First-principles data

bare W(110), reaction Ru(EtCp)2 → Ru(EtCp)* + EtCp* (Ru(EtCp)2 = bis(ethylcyclopentadienyl)ruthenium) at a full inhibitor layer of acetic acid (bound by AcOH → C2H3O2* + ½ H2; 7.4 per nm²), 1.48 nm² cell, gas at 10 Pa
functional: transition-state theory on rev-vdW-DF2//r2SCAN+rVV10
remark: not checked against measurements; a surface atom is drawn up, over an unknown barrier; from a constrained structure, not a true saddle; its electronic state is in doubt; the final products' energy is unknown; the inhibitors move aside, over an unknown barrier; with estimated vibrations
lg(r$_{net}$ / s⁻¹) per site, competing pathways excluded, T = 150 °C: -117.0
lg(r$_{net}$ / s⁻¹) per site, competing pathways excluded, T = 250 °C: -95.0
lg(r$_{net}$ / s⁻¹) per site, competing pathways excluded, T = 350 °C: -80.0